Computed values

FeZn13/α-Ga2O3(0001) metal-semiconductor junction / r2SCAN with HSE06 band edges (remark: this method failed its lab check) / electron barrier 0.91 eV / hole barrier 3.72 eV
cubic cadmium selenide (110)/calcium metaborate (001) stack / r2SCAN+rVV10 / work of separation 0.36 J/m² / shortest distance across 2.28 Å / interface dipole 0.65 eV
tungsten diphosphide (111)/BaMg2As2(0001) stack / r2SCAN+rVV10 / shortest distance across 2.41 Å / interface dipole 1.20 eV
lithium/AlGaSb2(001) metal-semiconductor junction / r2SCAN with HSE06 band edges (remark: this method failed a lab check: a barrier's change between two contacts on one III–V crystal; this method failed a lab check: a barrier's change between two nitrides or other such compounds on Si or Ge) / electron barrier -0.09 eV / hole barrier 0.94 eV
disilicon dinitride oxide (110) with a dicalcium stannide (100) overlayer / r2SCAN+rVV10 with HSE06 band edges / valence offset (film less substrate) 3.99 eV / conduction offset (film less substrate) -2.28 eV
interstitial Fe at the SiO2/Si(001) interface, rough model, 0.84×10¹⁴ per cm² / DFT-r2SCAN (remark: a nearly equal site gives another shift; an idealized interface; this method failed its lab check) / segregation energy (from the interior of Si) 0.09 eV / potential step from the dopant (rise of SiO2's bands against Si's) -0.03 eV
Ba0.5Pb0.5Hf0.5Ti0.5O3/SrHfxTi1−xO3 (x = 0.5) on KTaO3(001) / a dielectric-dependent hybrid with spin–orbit coupling (remark: this method failed a lab check: barrier for electrons) / electron barrier from the first layer into the second 0.380 eV
Ni4B3/aluminum nitride (000-1) metal-semiconductor junction / r2SCAN with HSE06 band edges (remark: this method failed its lab check) / electron barrier 1.74 eV / hole barrier 3.86 eV